Formula; Space group; Method; avg. NN distance at the Bi site (6 neighbors) [Å]
monoclinic BiTaBr8; #10; PBE+D3(BJ); 2.908
monoclinic ScTaBi2Cl2; #10; PBE+D3(BJ); 3.169
monoclinic Ge2Bi2Te5; #8; PBE; 3.161
monoclinic ordered Bi2Se1.5Te1.5; #12; rev-vdW-DF2; 3.083